Crystal & Space group & Functional & Remark & Alloy formation enthalpy from the Pmm2 parent compounds W2SiN and W2SiC [meV/atom] \\
\hline
W6Si3CN2 & P2, no. 3 & rev-vdW-DF2 & doubtful: it includes the strain energy of another functional's geometry & -10.35 \\